Calculated properties

At the r²SCAN level, Sr3Ag9Al2 (Immm) shows a mean Bader charge (Sr) of 1.39 e, a mean Bader charge (Ag) of -0.62 e and a mean Bader charge (Al) of 0.69 e.

According to r²SCAN, Al1 As2 Sc6 Se3 (C2/m) has a mean Bader charge (Sc) of 1.58 e, a mean Bader charge (Al) of -1.52 e, a mean Bader charge (As) of -1.80 e and a mean Bader charge (Se) of -1.45 e.

At the r2SCAN+rVV10 level, Br1 F1 K1 (I4/mmm) shows a mean Bader charge (K) of 0.87 e, a mean Bader charge (Br) of -0.07 e and a mean Bader charge (F) of -0.81 e.

At the r²SCAN level, Ba1 Ni1 Si2 (Pmmn) shows a mean Bader charge (Ba) of 1.13 e, a mean Bader charge (Ni) of -0.72 e and a mean Bader charge (Si) of -0.21 e.

According to r2SCAN+rVV10, Ag1 S1 Y3 (Pnma) has a mean Bader charge (Y) of 1.36 e, a mean Bader charge (Ag) of -2.30 e and a mean Bader charge (S) of -1.79 e.

According to r²SCAN, Ca4Ga2Ge5 (P2/m) has a mean Bader charge (Ca) of 1.39 e, a mean Bader charge (Ga) of -0.48 e and a mean Bader charge (Ge) of -0.92 e.

At the r²SCAN level, LaNbSn (P4/nmm) shows a mean Bader charge (La) of 1.18 e, a mean Bader charge (Nb) of 0.36 e and a mean Bader charge (Sn) of -1.54 e.

According to r²SCAN, B3 Li3 O9 Pr2 (P2₁/c) has a mean Bader charge (Li) of 0.90 e, a mean Bader charge (Pr) of 2.30 e, a mean Bader charge (B) of 2.40 e and a mean Bader charge (O) of -1.61 e.

According to r²SCAN, Al1 Cu1 Ta1 (Amm2) has a mean Bader charge (Ta) of 0.49 e, a mean Bader charge (Cu) of -1.20 e and a mean Bader charge (Al) of 0.79 e.

According to r²SCAN, ZrRhGa (Pnma) has a mean Bader charge (Zr) of 1.62 e, a mean Bader charge (Rh) of -1.36 e and a mean Bader charge (Ga) of -0.26 e.

At the r2SCAN+rVV10 level, Cl6 Li2 Rb1 Y1 (R3̄) shows a mean Bader charge (Rb) of 0.89 e, a mean Bader charge (Li) of 0.91 e, a mean Bader charge (Y) of 2.18 e and a mean Bader charge (Cl) of -0.82 e.

According to r²SCAN, Bi7O5F11 (C2) has a mean Bader charge (Bi) of 2.13 e, a mean Bader charge (O) of -1.23 e and a mean Bader charge (F) of -0.79 e.

At the r2SCAN+U level, pyrochlore Hg₂Ni₂SF₆ shows a mean Bader charge (Hg) of 0.97 e, a mean Bader charge (Ni) of 1.51 e, a mean Bader charge (S) of -0.34 e and a mean Bader charge (F) of -0.77 e.

At the r2SCAN+rVV10 level, Ag3 Ba1 Te3 (P6₃/m) shows a mean Bader charge (Ag) of 0.02 e, a mean Bader charge (Ba) of 1.37 e and a mean Bader charge (Te) of -0.48 e.

At the r2SCAN+rVV10 level, C13H16N4O5 (Cc) shows a mean Bader charge (C) of 0.57 e, a mean Bader charge (H) of 0.25 e, a mean Bader charge (O) of -1.24 e and a mean Bader charge (N) of -1.30 e.

At the r²SCAN level, Cr1 Cu1 Hf1 Se4 (Imma) shows a mean Bader charge (Cu) of 0.48 e, a mean Bader charge (Cr) of 1.27 e, a mean Bader charge (Hf) of 2.10 e and a mean Bader charge (Se) of -0.96 e.

According to r²SCAN, Co1 Fe2 Sn3 (Cmmm) has a mean Bader charge (Fe) of 0.07 e, a mean Bader charge (Co) of -0.19 e and a mean Bader charge (Sn) of 0.02 e.

At the r2SCAN+rVV10 level, C₂₆H₃₂Cd₂N₆O₁₂ (P1̄) shows a mean Bader charge (N) of -0.98 e, a mean Bader charge (H) of 0.21 e, a mean Bader charge (Cd) of 1.38 e, a mean Bader charge (C) of 0.44 e and a mean Bader charge (O) of -1.26 e.

According to r²SCAN, Ga3 Pd1 Sn4 Sr2 (P4̄m2) has a mean Bader charge (Sr) of 1.42 e, a mean Bader charge (Pd) of -0.88 e, a mean Bader charge (Ga) of -0.29 e and a mean Bader charge (Sn) of -0.28 e.

According to r2SCAN+rVV10, Al1 Cr1 Te4 (P2/m) has a mean Bader charge (Al) of 1.87 e, a mean Bader charge (Cr) of 0.95 e and a mean Bader charge (Te) of -0.70 e.

According to r2SCAN+rVV10, (C₆H₈N₂)(C₆Br₂F₄) (P1̄) has a mean Bader charge (C) of 0.39 e, a mean Bader charge (H) of 0.06 e, a mean Bader charge (N) of -1.29 e, a mean Bader charge (Br) of 0.07 e and a mean Bader charge (F) of -0.68 e.

According to r²SCAN, Al1 Ca1 Ir2 Y1 (Imm2) has a mean Bader charge (Ca) of 1.34 e, a mean Bader charge (Y) of 1.68 e, a mean Bader charge (Ir) of -2.32 e and a mean Bader charge (Al) of 1.62 e.

According to r²SCAN, Zr4NbAl3 (I4/mcm) has a mean Bader charge (Zr) of 0.93 e, a mean Bader charge (Nb) of -0.16 e and a mean Bader charge (Al) of -1.19 e.

At the r2SCAN+rVV10 level, Ag1 Sn1 Te3 Y1 (Cmcm) shows a mean Bader charge (Ag) of -0.05 e, a mean Bader charge (Y) of 1.83 e, a mean Bader charge (Sn) of 0.82 e and a mean Bader charge (Te) of -0.87 e.

According to r2SCAN+U, As1 O6 V2 (P2₁2₁2₁) has a mean Bader charge (V) of 2.10 e, a mean Bader charge (As) of 2.86 e and a mean Bader charge (O) of -1.18 e.

At the r²SCAN level, Rh1 Ta1 V2 (Ama2) shows a mean Bader charge (Ta) of 0.54 e, a mean Bader charge (V) of 0.71 e and a mean Bader charge (Rh) of -1.96 e.

According to r2SCAN+rVV10, K4La6OsI14 (P4/mnc) has a mean Bader charge (K) of 0.85 e, a mean Bader charge (La) of 1.58 e, a mean Bader charge (Os) of -2.60 e and a mean Bader charge (I) of -0.73 e.

At the r2SCAN+U level, F7 Hg1 Pu2 (P1̄) shows a mean Bader charge (Hg) of 0.08 e, a mean Bader charge (Pu) of 2.62 e and a mean Bader charge (F) of -0.76 e.

According to r²SCAN, Hf3 O12 Sc4 (P1̄) has a mean Bader charge (Sc) of 2.12 e, a mean Bader charge (Hf) of 2.71 e and a mean Bader charge (O) of -1.38 e.

At the r²SCAN level, F2 Li1 O2 P1 (C2/c) shows a mean Bader charge (Li) of 0.91 e, a mean Bader charge (P) of 3.92 e, a mean Bader charge (O) of -1.59 e and a mean Bader charge (F) of -0.83 e.

According to r2SCAN+rVV10, Br9 Cs3 Rh2 (P6₃/mmc) has a mean Bader charge (Cs) of 0.85 e, a mean Bader charge (Rh) of 0.72 e and a mean Bader charge (Br) of -0.44 e.

According to r²SCAN, Fe6RhPt5 (Immm) has a mean Bader charge (Fe) of 0.76 e, a mean Bader charge (Rh) of -0.47 e and a mean Bader charge (Pt) of -0.82 e.